First-principles data

compound	functional	shortest bond from adsorbate C to surface W [Å]	shortest bond from adsorbate O to surface W [Å]	longest C-C bond length within the adsorbate [Å]	longest C-H bond length within the adsorbate [Å]	C-O bond length within the adsorbate [Å]
CCCH₂CHO_ads on tungsten (110)	rev-vdW-DF2	2.00	2.11	1.52	1.11	1.47